Q: What does DFT (PBEsol) give for ScInAlN3 (space group P3m1) (+3% uniaxial strain along [0001], other dimensions held)?
A: The calculated bandgap energy is 1.44 eV.

Q: What does DFT (PBE) give for V (space group Im-3m) (+1.5% uniaxial strain along [001], other dimensions held)?
A: The basal-plane ρλ is 3.519 10⁻¹⁶ Ω m², the ρ × λ parallel to the c axis is 3.593 10⁻¹⁶ Ω m², the E_strain is 2.161 meV per atom and the axial stress under uniaxial loading (tensile positive) is 3.640 GPa.